HfN [Fm-3m], randomly distributed substitutional F on N sites, N-site fraction 6%, overall site fraction 2.9/100
functional: PBEsol
DOS at EF: 0.31 states/(eV atom)

Al2Cu [I4/mcm], randomly distributed substitutional In on Al sites, Al-site fraction 9%, overall site fraction 6.2/100
functional: r2SCAN on PBEsol geometries
DOS at EF: 0.31 states/(eV atom)

RhAl [Pm-3m], randomly placed Ti atoms on Al sites, 2.8 per 100 lattice sites, or 6% of the Al sites
functional: PBEsol
DOS at EF: 0.30 states/(eV atom)

TaN [P-6m2], freestanding 1.3 nm thick membrane with (0001) surface orientation, made, thickness 9 atomic layers, two Ta-terminated surfaces, plus an ordered top-side N adlayer, areal density 6.7 at./nm²
functional: r²SCAN
remark: a slightly lower magnetic state may exist
N(EF) per atom of the conductor: 0.281 states/(eV atom)

Pt2Si [I4/mmm], freestanding 3.08 nm thick membrane with (001) surface orientation, made, 21 atomic layers, symmetric Si termination
functional: PBEsol on rescaled r2SCAN geometries
DOS at EF: 0.229 states/(eV atom)

AlZr3 [Pm-3m], antisite mixing between the sublattices, long-range order parameter S = 0.00, with 1 fully ordered and 0 fully disordered
functional: PBEsol
remark: a cell changed shape, which a film might not allow
DOS at EF: 1.1 states/(eV atom)
per-atom energy increase over the pristine crystal: 0.147 eV per atom

WSi2 [I4/mmm], freestanding 3.12 nm thick membrane with (001) surface orientation, made, slab of 24 atomic layers cleaved to leave Si 1.29 Å above the underlying W plane on each face
functional: PBEsol + non-self-consistent spin-orbit coupling on rescaled r2SCAN geometries
DOS at EF: 0.206 states/(eV atom)

NiSi [Pnma], randomly distributed substitutional Ga on Si sites, Si-site fraction 6%, overall site fraction 3.1/100
functional: LDA on PBEsol geometries
DOS at EF: 0.26 states/(eV atom)

NiAl [Pm-3m], randomly placed Zn atoms on Al sites, 6.1 per 100 lattice sites, or 12% of the Al sites
functional: PBEsol
DOS at EF: 0.43 states/(eV atom)

Al3Zr4 [P6/mmm], randomly located zirconium vacancy defects (V_Zr), defect concentration 11% on the Zr sublattice, 6.2 per 100 sites overall, FM starting configuration
functional: LDA on PBEsol geometries
remark: many defects may have changed form on relaxing; relaxed without spin
DOS at EF: 0.69 states/(eV atom)

Ta [Im-3m], randomly placed Ge atoms on Ta sites, 12.0 per 100 lattice sites
functional: LDA on PBEsol geometries
DOS at EF: 0.94 states/(eV atom)

TiSi2 [Fddd], freestanding 0.87 nm thick membrane with (111) surface orientation, made, shortest axis a, longest axis c, slab of 14 atomic planes terminated by Si on both sides, cut 0.28 Å above the next Si plane, top face carrying an ordered O layer at 4.4 atoms nm⁻²
functional: PBEsol on rescaled r2SCAN geometries
remark: partly reconstructed from the ideal cut
N(EF) per atom of the conductor: 0.532 states/(eV atom)

OsAl [Pm-3m], free-standing 1.06 nm thick (110) film, 5 atomic layers
functional: PBEsol on rescaled r2SCAN geometries
DOS at EF: 0.939 states/(eV atom)

AlRu [Pm-3m], randomly distributed substitutional Zr on Al sites, Al-site fraction 24%, overall site fraction 11.8/100
functional: r2SCAN on PBEsol geometries
DOS at EF: 0.72 states/(eV atom)

AlNi3 [Pm-3m], antisite mixing between the sublattices, LRO parameter η = 0.74 (η = 1 perfectly ordered, η = 0 random), spins initialized parallel
functional: r2SCAN on PBEsol geometries
remark: any ferromagnetism of this host is weak, and may not be real; this functional tends to overestimate metals' moments
DOS at EF: 0.70 states/(eV atom)
per-atom energy increase over the pristine crystal: 0.057 eV per atom

Al [Fm-3m], randomly distributed substitutional Ni on Al sites, 2.9 for every 100 atomic sites of the perfect crystal
functional: LDA on PBEsol geometries
DOS at EF: 0.41 states/(eV atom)